Compound & Space group & System & Method & Lattice thermal conductivity in its best direction at 300 K by the Boltzmann equation in r2SCAN [W/(m K)] & Lattice thermal conductivity in its worst direction at 300 K by the Boltzmann equation in r2SCAN [W/(m K)] & Ratio of the best direction's lattice thermal conductivity to the worst's at 300 K by the Boltzmann equation in r2SCAN & Mean lattice thermal conductivity with one isotope of each element at 300 K by the Boltzmann equation in r2SCAN [W/(m K)] & Mean width of the phonons, as a share of their frequency, at 300 K by the Boltzmann equation in r2SCAN [%] & Free path beyond which half of the heat is carried at 300 K by the Boltzmann equation in r2SCAN [nm] \\
\hline
tetragonal ZnNaP & #129 & temperature: 300 & r²SCAN & 3.59 & 2.25 & 1.60 & 3.17 & 3.2 & 18.0 \\